DFT results

AuCu3Pd2 (110) in P4/mmm, No. 123, t_film = 8.6 Å
functional: DFT (PBEsol)
surface energy: 1.58 J/m²

Al2O3 (001) in P2_1/c, No. 14, t_film = 10.1 Å
functional: HSE12s
ionization potential: 8.90 eV

CN2Nb3 in P2_1, No. 4, As atom occupying a N lattice site (As_{N}) (site 1 of 2), 1-in-8 replacement
functional: hybrid DFT (HSE06)
density of states within about 0.4 eV of the Fermi level: 0.286 states/eV per atom

AgCuHfP2 in Cm, No. 8
functional: hybrid DFT (HSE06)
density of states within about 0.4 eV of the Fermi level: 0.071 states/eV per atom

CrLaN4Zr2 in P2_1/m, No. 11
functional: DFT (r2SCAN)
density of states within about 0.4 eV of the Fermi level: 0.445 states/eV per atom

Ga5HfSc2 in I4mm, No. 107, neutral vacancy on the Sc sublattice (V_{Sc}), simulation box of 64 atoms
functional: DFT (r2SCAN)
density of states within about 0.4 eV of the Fermi level: 0.433 states/eV per atom

PS2Y3 in P-3m1, No. 164
functional: DFT (r2SCAN)
formation energy: -2.20 eV per atom

IrSn2Zr6 in P-62m, No. 189, Sb atom occupying a Sn lattice site (Sb_{Sn}), 1-in-6 replacement
functional: hybrid DFT (HSE06)
density of states within about 0.4 eV of the Fermi level: 0.705 states/eV per atom